DFT results

lithium niobium oxide LiNbO₃, (101̄1) thin film, film thickness ~9 Å by HSE06@PBE → ionization potential 8.52 eV
Ge5 P6 Si1 (Cm, #8), free-standing 2D crystal, 2L by PBE+D3(BJ) → calculated smallest direct gap 0.966 eV
hafnium carbide HfC (I4/mmm, #139), biaxially strained by -0.8% in the (001) plane by PBE → lattice constant a 3.260 Å, lattice constant c 4.671 Å
Li₅Bi intermetallic (R32, #155), V(Bi)⁰, 24-atom supercell, Bi-rich conditions by PBE+D3(BJ) (remark: doubtful: it includes the strain energy of another functional's geometry) → defect formation energy 2.89 eV
CsRbCaZnBr6 (F-43m) by PET-MAD-S 1.6 (machine-learned potential) (remark: doubtful: the cell and its end members may not have kept one structure) → energy of mixing from Cs2CaZnBr6 and Rb2CaZnBr6 in the Fm-3m structure 0.438 meV/atom
platinum sulfide PtS₂ (P3̄m1, #164), free-standing 2D crystal, layer number N = 1 by r2SCAN+rVV10 → ionization potential 6.66 eV
lithium titanium molybdenum oxide Li₂TiMoO₆ (R3, #146) by r2SCAN0 → calculated widest gap near the Fermi level 4.921 eV, calculated gap between filled and empty levels 4.921 eV
Br1 Cl3 N4 Zr4, free-standing 2D crystal by HSE03 (remark: doubtful) → electron affinity 4.42 eV